rhombohedral NO₂AgF₆ [R3̄] was studied in HSE06, where its computed least direct gap equals 3.52 eV.
Within optB86b-vdW, tetragonal YBiTe (yttrium bismuth telluride) [P4/nmm] is found to have a volume of 29 Å³/atom.
Within r2SCAN, trigonal Ra₃BaAs₂ (radium barium arsenide) [P3̄m1] is found to have a volume of 58 Å³/atom.
tetragonal CaCrN₂ (calcium chromium nitride) [I4̄2d] was studied in r2SCAN, where its volume equals 13 Å³/atom.
2H beta-CuSCN was studied in r2SCAN, of the electrons alone, where its birefringence equals 0.580 and its refractive index equals 2.161.
Within a learned potential, harmonic, on a structure that the potential relaxed and DFT didn't, monoclinic NaMg₄AlP₄ (sodium magnesium aluminum phosphide) [C2/m] is found to have a lowest optical phonon at Γ (negative if imaginary) by a learned potential of 55 cm⁻¹, a highest phonon at Γ without the LO shift by a learned potential of 426 cm⁻¹, a lowest phonon among the waves that double the cell (negative if imaginary) by a learned potential of 32 cm⁻¹, a most imaginary phonon (negative, or 0 if there is none) by a learned potential of 0 cm⁻¹, a top of the phonon spectrum by a learned potential of 456 cm⁻¹ and a mean phonon frequency by a learned potential of 239 cm⁻¹.
tetragonal intermetallic Ta₈Al [I4/mmm] was studied in PBE, where its volume equals 18 Å³/atom.
Within HSE06, tetragonal CaFeO₂ (calcium iron oxide) [P4̄m2] is found to have a computed band gap of 2.1 eV.
rhombohedral Cu₃Na₃O₂Te [R3̄m] was studied in r2SCAN, where its density equals 4.39 g/cm³, its energy above competing phases equals 321 meV/atom and its cohesive energy equals 3.22 eV/atom.
cubic OsSi (osmium silicide) [Pm3̄m] was studied in phonons alone in PBEsol, at 300 K, where its mean free path of electrons at 300 K equals 41.6 nm.
Within PBEsol, NaCl-type YSe is found to have a resistivity at 300 K of a square wire 8 nm wide of 36.8 μΩ cm.
Within r2SCAN+rVV10, trigonal Rb₃Sb₂Br₉ [P3̄m1] is found to have a net magnetic moment of 0.0 μB/atom.